the intermediate in the aqueous cleavage of the V-O bond of VO(OH)2-OVO(OH)2 (a cluster model of V2O5) by F⁻, 3 further explicit waters, etchant at 1 mol/L, a path on which the metal first binds the new group; at this point: with the bond whole and a new group other than water on the metal / ωB97M-V/SMD//B3LYP-D4 / Wiberg bond index of the V–O bond to the leaving group 0.76 / central V atomic charge (IAO) 1.47 e / IAO charge on the leaving O -0.79 e / WBI(V–F, new bond) 0.59